With r2SCAN+rVV10, we obtain for a surface Ni atom (bonded to 9 Ni, and to S of the adsorbate; 0.1 Å above the adsorbate-free surface's top heavy atom; one of 2 alike) beside reacted EtSH (split into C2H5S (on Ni) and H (on Ni)) on clean Ni(111) surface (adsorbed at a surface density of 1.20 × 10¹⁴ per cm²) (remark: other products may be lower) a shortest bond length Ni-Ni of 2.40 Å, a longest bond length Ni-Ni of 2.61 Å and a bond length Ni-S (to the adsorbate) of 2.16 Å.